Computed values

CCSD(T)//PBE0-D3(BJ) gives the gas-phase reaction TiMe4 + NH3 → TiMe3(NH2) + CH4 (remark: not checked against measurements; the barrier from the reactants' complex may be much higher) a ΔH‡ (298 K), one step, relative to separated reactants of 48.3 kJ mol⁻¹.
HSE06 (relaxed in HSE06) predicts that interstitial oxygen in amorphous indium gallium zinc oxide (In:Ga:Zn = 2:1:1) (site with a peroxo group for q = 0, binding Ga (2.05 Å) and two In (2.49, 2.60 Å) through one O, and two In (2.15, 2.21 Å) through the other) (remark: a learned potential made the glass; not checked against measurements, and a related check on crystals missed; one site in one model; includes a lasting rearrangement of the glass) has a (0/-1) defect level below the bottom of the conduction band of 0.07 eV, a (0/-2) defect level above the top of the valence band of 1.63 eV and a (0/-1) defect level above the top of the valence band of 2.35 eV.
ωB97X-D3(BJ) predicts that gaseous PF4⁻ (singlet, anion of: phosphorus tetrafluoride) has a ZPE of 0.269 eV, an ω_min (harmonic) of 205 cm^-1 and a highest normal-mode frequency (harmonic) of 805 cm^-1.
r2SCAN gives an O atom (neighbours Zn at 1.91 Å (which has 3 O), Zn at 1.97 Å (4 O), Zn at 2.01 Å (4 O), Zn at 2.03 Å (3 O); 2.7 Å from the defect) at an O vacancy (charge +1; the missing O was bonded to 4 Zn; nearest metals Zn at 1.9 Å, Zn at 2.1 Å, Zn at 2.3 Å, Zn at 3.1 Å and In at 3.5 Å) in amorphous In-Ga-Zn oxide (In:Ga:Zn = 1:1:4) (remark: not checked against measurements; a learned potential made the glass; this form is never the stable one in HSE06) a ¹⁷O isotropic hyperfine coupling constant of -92.0 MHz, a smallest-magnitude principal value of the ¹⁷O hyperfine tensor of -75.0 MHz, a principal ¹⁷O hyperfine coupling constant of intermediate magnitude of -75.0 MHz and a largest-magnitude ¹⁷O A-tensor principal component of -125 MHz.
HSE06 gives (Li, V)-codoped w-AlN with Li on 4.17% and V on 4.17% of cation sites (zero stress, one Al44Li2V2N48 special quasirandom structure (SQS)) (remark: not checked against measurements) a lattice constant a of 3.115 Å and a lattice constant c of 4.964 Å.
RPBE//rev-vdW-DF2 predicts that the formation of dmap* and SiH3* from SiH3OCH(CH2N(CH3)2)(CH3)* on the NiSi(111) surface terminated by Ni and Si (dmap: 1-dimethylamino-2-propoxide) (remark: not checked against measurements) has a reaction energy E_rxn, non-interacting separate adsorbates of -1.23 eV.
rev-vdW-DF2 predicts that substitutional defect Bi_Sn in an unsupported 1T-SnSe2 sheet one monolayer thick (remark: its spin or shape changed in this method; such values missed their lab check) has a (+2/+1) defect level above the top of the valence band of -0.61 eV, a (+2/+1) defect level below the bottom of the conduction band of 1.33 eV and a (+2/+1) transition level referenced to vacuum of -6.79 eV.
r2SCAN predicts that zinc-doped tetragonal ZrO2 (space group P42/nmc) with Zn on 3.12% of its cation sites and compensating vacancies on 1.56% of its O sites (zero stress, one Zr31ZnO63 special quasirandom structure (SQS)) (remark: not checked against measurements) has a shortest pseudocubic lattice parameter of 5.095 Å, an intermediate pseudo-cubic cell parameter of 5.095 Å and a length of the longest pseudocubic cell edge of 5.217 Å.
r²SCAN + Landauer transport predicts that the Σ5 (430)/(100)[001] asymmetric tilt grain boundary in CsCl-type RuAl (remark: this method missed its lab check on pure metals' clean boundaries) has a specific resistance of 1.96 fΩ m², a R̄ (incident from (430) grain) of 73.0 %, a R̄ (incident from (100) grain) of 71.0 % and an area-normalized Landauer conductance of 0.3677 ×10¹⁵ S/m².
ωB97M-V//ωB97X-D3(BJ) gives the electron-induced dipolar dissociation of gaseous WFCl5 into F⁻ and WCl5⁺ (remark: not checked against measurements) a thermochemical reaction threshold ΔE(0 K) of 9.06 eV.
transition-state theory on r²SCAN+rVV10 gives the reaction O-H* + HfCl4 → O-HfCl3* + HCl at a full inhibitor layer of ethanol (bound by EtOH + OH* → C2H5O* + H2O; 5.6 per nm²), less one molecule per cell, on Cu2O(100) with 5.6 bridging OH per nm² (a model of copper's native oxide) (1.43 nm² cell, gas at 10 Pa) (remark: not checked against measurements; with estimated vibrations) a log10 of the net rate per site in s⁻¹ at 150 °C, for this reaction in the absence of competing ones of 1.7, a log10 of the net rate per site in s⁻¹ at 250 °C, for this reaction in the absence of competing ones of 1.3 and a log10 of the net rate per site in s⁻¹ at 350 °C, for this reaction in the absence of competing ones of 1.0.
r²SCAN+rVV10 gives the band of the N-H stretch of weakly hydrogen-bonded NH bonded to three Al (2 modes per cell) at the reacting site before the step N-H* + HfCl4 → N-HfCl3* + HCl on AlN(10-10) slab with a single H adsorbed on every top-layer N and a single NH2 on every top-layer Al (cell covering 0.9 square nanometres) a harmonic vibrational frequency (intensity-weighted average) of 3291 cm^-1 and a harmonic wavenumber ν̃ of the deuterated analogue (D instead of H) of 2404 cm^-1.
rev-vdW-DF2 gives GeH4 adsorbed on Mo(110), with half a layer of O in threefold hollows (2×1) (coverage 0.89 per nm², reacted: split into GeH3 (on Mo) and H (on Mo), 1 Ge-H bond opened) (remark: not checked against measurements; other products may be lower) an E_ads for reactive adsorption from the gas phase (negative if exothermic) of -1.31 eV.
rev-vdW-DF2 on r²SCAN+rVV10 geometries gives h-BN monolayer, free-standing, with a 21.8° tilt grain boundary of 5- and 7-membered rings with like-atom B-B bonds, and one Ta atom (remark: not checked against measurements) an Ea for penetration of the sheet from above, from the landing site of 2.05 eV and a penetration barrier from below, relative to the landing site of 2.05 eV.
RPBE-D3//r²SCAN+rVV10 gives RuCpEt(CO)2 adsorbed on amorphous SiO2 with 4.1 Si-CH3 per nm² (non-dissociative adsorption, θ = 0.69 nm⁻²) (remark: not checked against measurements; one small patch, and a learned potential made the glass) an Ead (negative values indicate attraction to the surface) of -0.60 eV.
a collision-limit estimate on CCSD(T)//PBE0-D3(BJ) gives the gas-phase reaction BiH2(SH) → BiH2 + SH (remark: not checked against measurements) a common logarithm of an upper bound on the high-pressure-limit rate constant in s⁻¹ at 200 °C of -7.4, a common logarithm of an upper bound on the high-pressure-limit rate constant in s⁻¹ at 300 °C of -3.2 and a common logarithm of an upper bound on the high-pressure-limit rate constant in s⁻¹ at 400 °C of -0.2.
ωB97M-V/C-PCM//B3LYP-D4 gives aqueous Si–H oxidation of Si(OH)F2-H with HO2⁻ as the oxidizing agent (extra explicit H2O: 3, etchant: 1 mol/L, reaction type: multistep oxidation) (remark: this method missed its lab check; the change with temperature is unreliable; probably too high, as this functional overestimates saddles with a long O-O bond) a common logarithm of the transition-state theory (TST) rate per bond per second in 1 molar etchant at 80 °C of 0.5.
r2SCAN predicts that Nd-doped m-ZrO2 (P21/c), 12.5 cat% Nd, with 3.12% compensating O vacancies (zero stress, one Zr28Nd4O62 special quasirandom structure (SQS)) has a tr(ε^S)/3 (static, relative) of 20.7, a smallest eigenvalue of the static εr tensor at zero strain change of 17.7, an intermediate principal component of the static permittivity tensor (clamped) of 21.4 and a maximum principal static dielectric constant, strain-clamped of 23.0.
r2SCAN predicts that an O vacancy (V_O) in rhombohedral perovskite LaAlO3 (net charge +2 e) has a mean Bader charge on 2 O atoms at 3.6 Å from the defect centre of -1.55 e and a mean Bader charge on 2 O atoms at 3.8 Å from the defect centre of -1.58 e.
PBEsol on r²SCAN+rVV10 geometries predicts that a proton bonded to O at the 180° domain wall on (010) in polar orthorhombic (Pca2₁) HfO2 (locally Pbca boundary, tetragonal motif reversed, polar layers not offset, defect with charge +1 at (0.25, 0.25, 0.25) in the paraelectric parent cell, O site in 4-fold coordination, 53 Å² of boundary per defect, boundary motion via O ions crossing the metal-atom plane) (remark: not checked against measurements) has a barrier to domain-wall motion in the defect-free reference, same wall area of 0.806 eV.
PBE0-D3(BJ)//ωB97X-D3(BJ) predicts that gaseous GaH2(NiPr2) (name: (diisopropylamido)dihydridogallium) (remark: not checked against measurements; the ion is at best metastable) has an adiabatic EA of 0.03 eV and a VDE of the anion of 0.74 eV.
transition-state theory on optB88-vdW//r²SCAN+rVV10 gives bis(ethylcyclopentadienyl)ruthenium adsorbed on a full inhibitor layer of ethanol (bound by EtOH → C2H5O* + ½ H2; 6.7 per nm²) on bare W(110) slab (in-plane cell area 1.48 nm², pressure of the gas 10 Pa) (remark: not checked against measurements; with estimated vibrations) a common logarithm of the fraction of sites occupied by the intact molecule at equilibrium at 250 °C, disregarding reactions of -7.2.
r2SCAN predicts that interstitial O at the coherent twin boundary on (111) in Cu (space group Fm-3m) (remark: not checked against measurements) has a ΔE_seg, most favourable site in the fault, negative values favouring segregation of -0.148 eV.
ωB97M-V//ωB97X-D3(BJ) gives the gas-phase dissociation [(AlH3)2]⁻ (rearranged) → AlH3⁻ + AlH3 (remark: not checked against measurements) a dissociation energy at 0 K of 1.47 eV.
ωB97M-V/SMD//B3LYP-D4 predicts that the cleavage of the Al–N bond by aqueous OH⁻ in the Al(OH)2(H2O)-NHAl(OH)2(H2O) cluster model of AlN (hydrolytic pathway, 1 M etchant, 3 added explicit waters) (remark: this method missed its lab check; includes the metal's uptake of water; the metal may hold too few waters; forms with a further bridge, which can be much lower, were left out) has a ΔE_elec of the reactant complex vs. separated reactants of -146.4 kJ mol⁻¹, a transition-state electronic energy for Al–N bond cleavage relative to separated reactants of -91.9 kJ mol⁻¹ and an electronic energy change from the isolated reactants to the product complex of -173.2 kJ mol⁻¹.
r²SCAN+rVV10 gives wurtzite AlN doped with 50% In on the cation sites (zero pressure, single Al24In24N48 SQS realization, uniform (no nucleation or domain walls) switching through the layered hexagonal structure) (remark: this method missed its lab check; real films switch at far lower fields) an intrinsic Ec from the steepest slope of the path (forward) of 33.9 MV/cm and an intrinsic coercive field for backward switching, from the steepest slope of the energy path of 33.9 MV/cm.
optB88-vdW//rev-vdW-DF2 predicts that the reaction cyclo[CH2CH2CH2CHCH2CH2CHCH]* → cod* + H* on Si-terminated PtSi(011) (axes b < a < c) (cod: 1,5-cyclooctadiene) (remark: not checked against measurements) has a reaction energy E_rxn, non-interacting separate adsorbates of 0.13 eV.
r²SCAN+rVV10//rev-vdW-DF2 gives C2H4 adsorbed on the Mo/N-terminated (001) surface of β-Mo2N (remark: the same calculation in rev-vdW-DF2 missed its lab check on binding energies) a ΔG_ads (harmonic approximation, 200 °C, 10 Pa) of -0.55 eV, a ΔG_ads (harmonic approximation, 300 °C, 10 Pa) of -0.30 eV and a ΔG_ads (harmonic approximation, 400 °C, 10 Pa) of -0.05 eV.
scalar-relativistic r²SCAN predicts that a free pair of neutral fluorine and cobalt atoms (lowest-lying state found, measured from the free-atom dissociation limit) (remark: not checked against measurements; r2SCAN's free Co atom has a configuration that isn't the lowest in CCSD(T)) has a pair potential V(r) at r = 1.3 Å of 0.687 eV, a pair potential V(r) at r = 1.4 Å of -2.023 eV and a pair potential V(r) at r = 1.5 Å of -3.586 eV.
HSE06 (relaxed in HSE06) gives interstitial hydrogen in amorphous indium gallium zinc oxide (In:Ga:Zn = 1:1:2) (over 31 sampled electron-trap-capable sites, EC − EF = 0 eV) (remark: a learned potential made the glass) a fraction of sites where charge state +1 has the lowest formation energy of 100 %.
detailed balance with unit sticking on r²SCAN+rVV10//rev-vdW-DF2 gives CH3C(CH3)O adsorbed on the Ru(0001) surface (remark: the same calculation in rev-vdW-DF2 missed its lab check on binding energies) a lg(k_des/s⁻¹) at T = 200 °C of 4.6, a lg(k_des/s⁻¹) at T = 300 °C of 7.0 and a lg(k_des/s⁻¹) at T = 400 °C of 8.6.
HSE06 gives nitrogen substituting for oxygen in amorphous InGaZnO4 (site: O, original bonds: O–Ga 1.89 Å, O–Ga 1.89 Å, O–In 2.20 Å) (remark: a learned potential made the glass; not checked against measurements, and a related check on crystals missed; a single hole may be bound too weakly; one site in one model) a (+1/0) defect level below the bottom of the conduction band of 0.70 eV, a (0/-1) defect level below the bottom of the conduction band of 0.60 eV, a (+1/0) defect level above the top of the valence band of 1.70 eV and a (0/-1) defect level above the top of the valence band of 1.80 eV.